With PET-OMat-S (machine-learned potential), we obtain for trigonal K2PdNiH6 in #164 a bulk modulus B of 29 GPa.
With HSE06, we obtain for Ti_Zr in tetragonal MgSc2Zr in #123 (substituted fraction x = 1/8) a substitutional energy of 0.36 eV.
With r2SCAN, we obtain for Pd substituting for Rh in RhFeNi2O6 in R3 (1 in 4) a net spin magnetic moment per cell of 29 μB and a maximum site-projected spin moment of 3.882 μB.
With PBEsol+DMFT, we obtain for cubic Ta2MnFe(110) surface in #225 (t_film = 6.4 Å) a largest long-lived d-shell local moment in the paramagnetic state of 1.415 μB, a highest instantaneous on-site magnetic moment of the d electrons of 2.402 μB and a m*/m_band of 1.993.